Calculated properties

With vdW-DF-cx, we obtain for hexagonal LaCl3 a volume of 26.1 Å³ per atom.